First-principles data

Task: estimate the r2SCAN result for Mg at a Σ = 11 (113)[11̄0] symmetric tilt GB in body-centred cubic Mo (most favorable segregation site, 1 solute per 0.99 nm²).
Answer: nearest Mo neighbour distance from the Mg solute 2.80 Å, Bader charge on the Mg solute atom 1.57 e and Voronoi atomic volume of segregated Mg 20.6 Å^3